BCl3 on F-terminated TiN(111), with a full F layer occupying the next N layer's sites, coverage 1.08 per nm², intact; r²SCAN+rVV10 (remark: an idealized termination); d_min(Cl_ads···Ti_surf), nonbonded: 4.09 Å; largest Δd(B-Cl) on adsorption: 0.001 Å